HSE06 run on Si, Sb substitutional next to a Te substitutional (Sb_Si–Te_Si), lowest formation energy configuration for each q finished: change in formation energy at a hydrostatic volume change of -1.5% (charge +1, Fermi level at the valence band top) = 218 meV, change in formation energy at a hydrostatic volume change of +1.5% (charge +1, Fermi level at the valence band top) = -214 meV, change in formation energy at -2% biaxial strain in the (001) plane in the most favourable orientation (charge +1, Fermi level at the valence band top) = 436 meV, change in formation energy at +2% biaxial strain in the (001) plane in the most favourable orientation (charge +1, Fermi level at the valence band top) = -213 meV, change in formation energy at -1% strain under uniaxial stress along [110] in the most favourable orientation (charge +1, Fermi level at the valence band top) = 134 meV, change in formation energy at +1% strain under uniaxial stress along [110] in the most favourable orientation (charge +1, Fermi level at the valence band top) = -71 meV
HSE06 run on 4H-SiC, Si-on-C antisite defect next to Ti incorporated on the Si sublattice (Si_C–Ti_Si), lowest formation energy configuration for each q (remark: not checked against measurements) finished: change in formation energy at a hydrostatic volume change of -1.5% (charge -1, Fermi level at the valence band top) = 438 meV, change in formation energy at a hydrostatic volume change of +1.5% (charge -1, Fermi level at the valence band top) = -430 meV, change in formation energy at -2% biaxial strain in the (001) plane (charge -1, Fermi level at the valence band top) = 1225 meV, change in formation energy at +2% biaxial strain in the (001) plane (charge -1, Fermi level at the valence band top) = -1372 meV, change in formation energy at -1% strain under uniaxial stress along [100] in the most favourable orientation (charge -1, Fermi level at the valence band top) = 171 meV, change in formation energy at +1% strain under uniaxial stress along [100] in the most favourable orientation (charge -1, Fermi level at the valence band top) = -309 meV